The reaction Sr-O + HCl → Sr-Cl + H-O of one molecule with one Sr-O bond in amorphous SrTiO3 (at one 2.44 Å bond picked for a low product, with the attacked Sr bonded to 7 O, and the leaving O to 1 Ti and 3 Sr at angles of 100°, 105° and 111° to the bond, before the molecule comes) was studied in r²SCAN+rVV10 (remark: a learned potential made the glass), where its Bader charge of the attacked Sr equals 1.60 e and its Bader charge of the leaving O equals -1.17 e.